DFT results

Na4Ga3Si3O12Cl (P-43n) was studied in DFT (r2SCAN), where its square of the largest thickness-shear coupling factor k equals 2.7 %, its highest transverse thin-film piezoelectric coefficient e31,f equals 0.21 C/m2 and its maximum energy harvesting figure of merit equals 0.95 GPa.

Cd2Si2As3P (C2, no. 5) was studied in DFT (r2SCAN), where its square of the largest thickness-shear coupling factor k equals 0.4 %, its highest transverse thin-film piezoelectric coefficient e31,f equals 0.17 C/m2 and its maximum energy harvesting figure of merit equals 0.2 GPa.

RbSr(CO3)F (P-6m2, no. 187) was studied in DFT (r2SCAN), where its square of the largest thickness-shear coupling factor k equals 0.2 %, its highest transverse thin-film piezoelectric coefficient e31,f equals 0.08 C/m2 and its maximum energy harvesting figure of merit equals 0.1 GPa.

Within DFT (r2SCAN), Bi2Cu2O2TeSe (P4mm, no. 99) is found to have a square of the largest thickness-shear coupling factor k of 0.2 %, a highest transverse thin-film piezoelectric coefficient e31,f of 0.10 C/m2 and a maximum energy harvesting figure of merit of 0.01 GPa.

Al2SbAs (P-4m2) was studied in r2SCAN+rVV10 and r2SCAN, where its square of the largest thickness-shear coupling factor k equals 0.2 %, its highest transverse thin-film piezoelectric coefficient e31,f equals 0.09 C/m2 and its maximum energy harvesting figure of merit equals 0.1 GPa.

Within DFT (r2SCAN), Li4Ga3Si3O12Br (P-43n, no. 218) is found to have a square of the largest thickness-shear coupling factor k of 1.5 %, a highest transverse thin-film piezoelectric coefficient e31,f of 0.17 C/m2 and a maximum energy harvesting figure of merit of 0.62 GPa.

Ca2VO4 (I-42d, no. 122) was studied in r2SCAN+U and HSE06, where its square of the largest thickness-shear coupling factor k equals 1.3 %, its highest transverse thin-film piezoelectric coefficient e31,f equals 0.42 C/m2 and its maximum energy harvesting figure of merit equals 2.2 GPa.

CaMg2MoN4 (Pmn2_1, no. 31) was studied in DFT (r2SCAN), where its square of the largest thickness-shear coupling factor k equals 13.5 %, its highest transverse thin-film piezoelectric coefficient e31,f equals 1.38 C/m2 and its maximum energy harvesting figure of merit equals 17.0 GPa.